First-principles data

Au2Bi3 (P63/mmc), (0001) surface plane, 13.3 Å thin film
functional: r2SCAN+SOC
surface energy: 0.41 J/m2

m-lanthanum niobate, Re dopant on a Nb site (Re(Nb)), 1 out of 4
functional: r2SCAN
net spin moment of the cell: 2 μB

In8Te2Se3S3 (Cm), sheet, 1 layer
functional: rVV10
electron effective mass: 0.19 m_e

La2YSc (R3m)
functional: PBEsol
density of states within about 0.2 eV of the Fermi level: 1.432 states/eV per atom
mean Fermi velocity: 2.304 10⁵ m/s
shear modulus (Hill average): 20.84 GPa
Young's modulus (Hill average): 52.42 GPa
elastic constant C11: 66.26 GPa
elastic constant C12: 24.25 GPa

InGa4ScN6 (Pmm2)
functional: PBEsol
volume: 12.4 Å³/atom

GaAl4P2As3 (Imm2), (1 0 0) surface plane, 4.0 Å thin film
functional: PBEsol
electron affinity: 3.80 eV

Hf2TaIr (P4/mmm), (1 1 0) surface plane, 4.6 Å thin film
functional: SCAN+rVV10
remark: doubtful: it includes the strain energy of another functional's geometry
surface energy: 2.05 J/m2

PtIn2 (I4/mcm), (101) surface, 6.4 Å film
functional: PBEsol
density of states within about 0.2 eV of the Fermi level: 0.508 states/eV per atom

Ti3NiGe2Si2 (Pm), Ag dopant on a Ni site (Ag(Ni)), 1 out of 4
functional: OFR2
density of states within about 0.4 eV of the Fermi level: 0.556 states/eV per atom

BaOsFeO6 (P312), neutral Fe interstitial, 27-atom cell
functional: r2SCAN+rVV10
density of states within about 0.4 eV of the Fermi level: 0.362 states/eV per atom
spin polarisation near the Fermi level: -40.01 %
net spin moment of the cell: 15.9 μB
largest spin moment on one atom: 3.817 μB

Pd6AuZn2 (Fmmm)
functional: HSE06
density of states within about 0.2 eV of the Fermi level: 0.309 states/eV per atom

Mo2S2SeTe, sheet
functional: HISS
remark: doubtful
electron affinity: 3.57 eV

K4Si2As3P (Cm)
functional: PBEsol+D3(BJ)
electron effective mass: 0.77 m_e

La2ZnO2 (I4/mmm), neutral Zn vacancy (V(Zn)), 25-atom host supercell
functional: HSE06
density of states within about 0.4 eV of the Fermi level: 0.403 states/eV per atom

Ca2MgS3 (Immm)
functional: optB88-vdW
remark: doubtful
electron effective mass: 0.45 m_e

GaAl3As4 (P3m1), neutral Al vacancy (V(Al)) (site 5 of 6), 64-atom host supercell
functional: r2SCAN
mean outward shift of the defect site's first shell of neighbours: -0.008 Å
largest shift of a host atom: 0.036 Å

Ba2VS4 (I4/mmm)
functional: r2SCAN
density of states within about 0.2 eV of the Fermi level: 0.378 states/eV per atom
spin polarisation near the Fermi level: 93.56 %
largest spin moment on one atom: 1.152 μB

RbSbF3Br (P-1)
functional: HISS
calculated band gap: 5.25 eV

BaPt2Au3 (P6/mmm), neutral Pt vacancy (V(Pt)), 36-site supercell, all Δμ = 0 relative to the elemental phases
functional: AM05
remark: doubtful: it includes the strain energy of another functional's geometry
formation energy: 0.65 eV

Nb6WZn (I4/mmm), neutral W vacancy (V(W)), 32-atom host supercell
functional: r2SCAN
density of states within about 0.4 eV of the Fermi level: 0.990 states/eV per atom

K5CoSeO2 (P4/mmm), neutral O vacancy (V(O)), 36-atom host supercell
functional: r2SCAN50
remark: doubtful: the run may have ended in a false, metastable or unconverged electronic or spin state
calculated widest gap near the Fermi level: 1.978 eV
calculated gap between filled and empty levels: 0.000 eV

Sr3Ga2Al2 (C2/m), Tl dopant on an Al site (Tl(Al)), 1 out of 8
functional: mBEEF
density of states within about 0.4 eV of the Fermi level: 0.535 states/eV per atom

WAl5 (P6322), Sb dopant on an Al site (Sb(Al)) (site 1 of 3), 1 out of 30
functional: PET-OMat-S (machine-learned potential)
substitution energy: 1.79 eV

HfRhAs, slab model of the (10-10) surface, ca. 11 Å thick, in the ordered crystal's own setting, outermost Hf sites occupied by Zr
functional: TASK
density of states within about 0.2 eV of the Fermi level: 0.500 states/eV per atom

CoNi2Te2 (Ibam), (0 1 0) surface plane, 5.2 Å thin film
functional: HSE06
calculated band gap: 0.00 eV

Cs3CrF6 (Fm-3m)
functional: r2SCAN+rVV10
calculated band gap: 3.74 eV

MoFeRhNi (I-4m2), neutral Fe-on-Ni antisite, 36-atom cell, from the pure elements
functional: r2SCAN
remark: doubtful
formation energy: 0.54 eV

PdNiCu (I4mm), (1 1 0) surface plane, 5.6 Å thin film
functional: HSE06
remark: doubtful: it includes the strain energy of another functional's geometry
surface energy: 1.13 J/m2

WTi2VC4 (R-3m)
functional: LDA
density of states within about 0.4 eV of the Fermi level: 0.380 states/eV per atom

La4RhPtTe2 (P2/m), neutral La vacancy (V(La)) (next to 2 Pt, 1 Rh and 3 Te), 32-site supercell, all Δμ = 0 relative to the elemental phases
functional: r2SCAN
formation energy: 3.58 eV

Sr6ZnBi2 (P31m), neutral Sr vacancy (V(Sr)) (11-fold site), 27-atom host supercell
functional: r2SCAN
mean outward shift of the defect site's first shell of neighbours: -0.076 Å
largest shift of a host atom: 0.736 Å

SbTeBr (P3m1), As dopant on a Te site (As(Te)), 1 out of 9
functional: MS1
remark: doubtful: it includes the strain energy of another functional's geometry
substitution energy: 1.03 eV